DFT results

formula & symmetry & system & experiment & method & remark & surface energy [J/m²] \\
\hline
zinc-blende aluminum antimonide & - & (110)-oriented surface, 10.9 Å thick & - & DFT-PBEsol & - & 0.64 \\
Al$_{3}$P$_{2}$As & P3m1, trigonal & (11$\bar{2}$0)-oriented surface, 5.9 Å thick & - & PET-MAD-S 1.6 (machine-learned potential) & - & 0.98 \\
GaRu$_{2}$P & P2$_{1}$, monoclinic & (100)-oriented surface, 9.5 Å thick & - & PET-OMAD-S (machine-learned potential) & - & 2.22 \\
B20 cobalt monosilicide & - & (001)-oriented surface, 4.4 Å thick & - & SevenNet-0+D3(BJ) (machine-learned potential) & - & 2.23 \\
Hf2Au & I4/mmm & (110) surface, 11.3 Å film & - & PET-MAD-S 1.6 (machine-learned potential) & - & 2.09 \\
Li$_{2}$NaKTe$_{2}$ & Pmma, orthorhombic & (110)-oriented surface, 9.3 Å thick & - & PBE+D3(BJ) & doubtful: it includes the strain energy of another functional's geometry & 0.49 \\
GaAlAsSb & R3m & (11-20) surface, 8.5 Å film & - & AM05 & doubtful: it includes the strain energy of another functional's geometry & 0.54 \\
PbSiGe$_{2}$ & P3m1, trigonal & (11$\bar{2}$0)-oriented surface, 10.4 Å thick & - & DFT-PBE & - & 0.60 \\
WMo & Cmmm & (010) surface, 9.0 Å film & - & PBE+rVV10L & doubtful: it includes the strain energy of another functional's geometry & 3.47 \\
CdO & P42/mnm & (001) surface, 7.2 Å film & CdO (Fm-3m): mean surface energy = 0.5 J/m² (rough surface enthalpy from heat of dissolution of powder, heat of solution calorimetry) & DFT-PBEsol & - & 0.96 \\
Al$_{2}$In$_{3}$P$_{3}$As$_{2}$ & Cm, monoclinic & (010)-oriented surface, 8.2 Å thick & - & DFT-PBE & doubtful: it includes the strain energy of another functional's geometry & 0.62 \\
Ni2GeSi & Pmc21 & (010) surface, 5.8 Å film & - & PET-OMat-S (machine-learned potential) & - & 1.78 \\
AlIn$_{6}$ & C2/m, monoclinic & (100)-oriented surface, 5.8 Å thick & - & PET-MAD-S 1.6 (machine-learned potential) & - & 0.37 \\
bcc iron & - & (001)-oriented surface, 11.3 Å thick & Fe (δ, Im-3m): mean surface energy = 2.22 J/m² (high temperature, printed temperature unit doubtful) & DFT-r2SCAN & doubtful: it includes the strain energy of another functional's geometry & 2.27 \\
fcc calcium & - & (110)-oriented surface, 5.9 Å thick & - & DFT-PBE & - & 0.53 \\
Rb$_{3}$BrI$_{2}$ & P4/mmm, tetragonal & (110)-oriented surface, 12.1 Å thick & - & vdW-DF-C09 & doubtful: it includes the strain energy of another functional's geometry & 0.30 \\
alpha-lead fluoride & - & (001)-oriented surface, 11.5 Å thick & - & PW91 & doubtful: it includes the strain energy of another functional's geometry & 0.16 \\
SnTiO$_{4}$ & I$\bar{4}$m2, tetragonal & (100)-oriented surface, 7.8 Å thick & - & rigid-ion Morse (force field) & - & 1.67 \\
PtRu$_{3}$ & Imm2, orthorhombic & (100)-oriented surface, 5.4 Å thick & - & MACE-MPA-0 (machine-learned potential) & - & 2.74 \\
GaSc$_{2}$N$_{3}$ & P$\bar{3}$m1, trigonal & (10$\bar{1}$0)-oriented surface, 8.1 Å thick & - & rev-vdW-DF2 & doubtful: it includes the strain energy of another functional's geometry & 2.99 \\
InCuAg$_{2}$ & I$\bar{4}$m2, tetragonal & (100)-oriented surface, 4.0 Å thick & - & DFT-PBEsol & - & 1.01 \\
rock-salt NbC & Fm-3m & (001) surface, 9.0 Å film & NbC (Fm-3m): mean surface energy = 2.35 J/m² & SevenNet-0 (machine-learned potential) & - & 1.44 \\
wolframite-type magnesium tungstate & - & (010)-oriented surface, 17.3 Å thick & - & DFT-PBEsol & doubtful: it includes the strain energy of another functional's geometry & 0.59 \\
Al$_{2}$In$_{2}$BAs$_{5}$ & Cm, monoclinic & (010)-oriented surface, 6.0 Å thick & - & DFT (LDA) & - & 0.79 \\
bismuth oxytelluride & I4/mmm, tetragonal & (101)-oriented surface, 7.6 Å thick & - & SevenNet-l3i5 (machine-learned potential) & - & 0.31 \\
ZnHgSTe & P3m1 & (11-20) surface, 8.6 Å film & - & PBE+D3 & doubtful: it includes the strain energy of another functional's geometry & 0.37 \\
SnSiO$_{4}$ & C222$_{1}$, orthorhombic & (110)-oriented surface, 10.2 Å thick & - & DFT-PBEsol & - & 0.45 \\
chalcopyrite copper indium diselenide & - & (110)-oriented surface, 6.2 Å thick & - & DFT (LDA) & doubtful: it includes the strain energy of another functional's geometry & 0.48 \\
GaAlP$_{2}$ & Pmmn, orthorhombic & (001)-oriented surface, 21.6 Å thick & - & RPBE & doubtful: it includes the strain energy of another functional's geometry & 0.33 \\
PdRb$_{2}$Te$_{2}$ & Immm, orthorhombic & (100)-oriented surface, 7.9 Å thick & - & rev-vdW-DF2 & doubtful: it includes the strain energy of another functional's geometry & 0.63 \\
LiFeN & P63mc & (11-20) surface, 8.8 Å film & - & PET-OMat-S (machine-learned potential) & - & 1.15 \\
CuIn2PS2 & I-4m2 & (100) surface, 8.0 Å film & - & PBE+D3(BJ) & - & 0.75 \\